Calculated properties

- (0 0 1)-oriented B27-TiB surface, 4.5 Å film: SevenNet-l3i5 (machine-learned potential) surface energy per unit area 2.6 J/m2
- (0 0 1)-oriented orthorhombic ordered W0.6Mo0.4Si2 surface (space group Fmmm, No. 69), 11.3 Å film: r2SCAN surface energy per unit area 2.3 J/m2
- (10-10)-oriented NiAs-type NiS surface, 6.0 Å film: MACE-MPA-0 (machine-learned potential) surface energy per unit area 0.5 J/m2
- (11-20)-oriented hexagonal NbP surface (space group P-6m2, No. 187), 11.5 Å film: revPBE (remark: doubtful: it includes the strain energy of another functional's geometry) surface energy per unit area 2.2 J/m2
- (1 1 0)-oriented cubic InP surface (space group F-43m, No. 216), 12.6 Å film: PBE surface energy per unit area 0.6 J/m2; vs lab value: surface energy = 0.86 J/m² (single crystal, (110) face, indentation bend fracture)
- (11-20)-oriented trigonal TiSiC2 surface (space group P3m1, No. 156), 6.5 Å film: PW91 (remark: doubtful: it includes the strain energy of another functional's geometry) surface energy per unit area 1.9 J/m2
- (1 1 0)-oriented body-centered cubic V surface, 6.4 Å film: PBE surface energy per unit area 2.4 J/m2; vs lab value: V (bcc, Im-3m): mean surface energy = 2.5 J/m²
- (1 1 0)-oriented half-Heusler YAuSn surface (space group F-43m, No. 216), 11.7 Å film: LDA (VWN) (remark: doubtful: it includes the strain energy of another functional's geometry) surface energy per unit area 1.5 J/m2
- Ag (space group R-3m), (0001) surface, 14.0 Å film: MEAM (force field) surface energy per unit area 0.8 J/m2; vs lab value: Ag (Fm-3m): mean surface energy = 1.14 J/m² (crystal-vapor)
- (0 0 1)-oriented B27 FeB surface, 8.0 Å film: BLYP (remark: doubtful: it includes the strain energy of another functional's geometry) surface energy per unit area 1.9 J/m2
- (1 0 0)-oriented monoclinic ordered Hf0.5Ti0.5O2 surface (space group C2/m, No. 12), 6.1 Å film: PBE surface energy per unit area 1.4 J/m2
- (0 0 1)-oriented orthorhombic ordered Zr0.2Ti0.8N surface (space group Immm, No. 71), 22.8 Å film: optB88-vdW (remark: doubtful: it includes the strain energy of another functional's geometry) surface energy per unit area 3.0 J/m2
- (10-10)-oriented hexagonal close-packed Ni surface, 10.8 Å film: EAM (force field) surface energy per unit area 1.9 J/m2; vs lab value: Ni (Fm-3m): mean surface energy = 1.82 J/m²
- (11-20)-oriented hexagonal LuHf2Zr surface (space group P-6m2, No. 187), 8.1 Å film: PBEsol surface energy per unit area 1.7 J/m2
- (0 1 0)-oriented orthorhombic SrCuFeO3 surface (space group Amm2, No. 38), 3.9 Å film: MACE-MPA-0 (machine-learned potential) surface energy per unit area 0.8 J/m2
- (0 0 1)-oriented tetragonal TiAl2 surface (space group I4_1/amd, No. 141), 12.1 Å film: PBEsol surface energy per unit area 1.8 J/m2